DFT results

- NaLi3Sn2O6 (P1): r2SCAN volume 12.5 Å³/atom
- WGe₂ (I4/mmm), +0.75% uniaxial deformation along [100]: BEEF-vdW volume 15.5 Å³/atom
- GaAl3N4 (Cm), -1.5% biaxial strain in the (001) plane: r2SCAN volume 10.4 Å³/atom
- NaSrScF₆ (P312): HSE06 volume 15.7 Å³/atom
- Cu2CdSnSe3Te (Cm): optB88-vdW volume 26.7 Å³/atom
- Nb₃Mo₃RuIr (Pmm2): r2SCAN volume 16.1 Å³/atom
- Nb₂S (P4/nmm): HSE06+D3(BJ) volume 15.8 Å³/atom
- Ru₇Al (Fm-3m): GFN1-xTB (tight binding) volume 13.4 Å³/atom